First-principles data

The initial uptake of bis(tert-butylimido)bis(dimethylamido)molybdenum after the inhibitor bis(dimethylamino)dimethylsilane (100 Pa; a full layer wherever it stays) on clean TiN(100) vs. a-SiO2 with 4.1 OH/nm² (precursor partial pressure 10 Pa) was studied in transition-state theory on r2SCAN+rVV10 (no better than guessing on published processes) (remark: this method missed its lab check on sticking probabilities; first steps on ideal surfaces, not a film's selectivity; one patch of a glass that a learned potential made; the slab has a lower form; this approach missed its lab check on selectivity; uptake on SiO2 is rough; uptake on TiN(100) may be too low), where its log10 of the uptake rate on TiN(100) over that on SiO2 at 350 °C equals 12.8.